DFT results

When CdK2GeSe4 [I-42m] is calculated with HSE06 hybrid DFT, the theoretical least direct gap is 2.82 eV, the theoretical band gap with spin-orbit coupling is 2.54 eV and the theoretical least direct gap with spin-orbit coupling is 2.77 eV. We ran GW (G₀W₀@r2SCAN) on calcium nitride bromide (Ca2NBr) [R-3m] and found that its theoretical least direct gap is 4.12 eV, its quasiparticle weight at valence top is 0.75, its quasiparticle weight at conduction bottom is 0.82, its theoretical band gap with spin-orbit coupling is 4.10 eV and its theoretical least direct gap with spin-orbit coupling is 4.10 eV. When Np2CrLi3Se6 [C2/m] is calculated with HSE06 hybrid DFT, the theoretical least direct gap is 1.15 eV. We ran GW (G₀W₀@r2SCAN) on tellurium disulfide (TeS2) [C2] and found that its theoretical least direct gap is 2.31 eV, its quasiparticle weight at valence top is 0.74, its quasiparticle weight at conduction bottom is 0.76, its theoretical band gap with spin-orbit coupling is 1.87 eV and its theoretical least direct gap with spin-orbit coupling is 2.25 eV.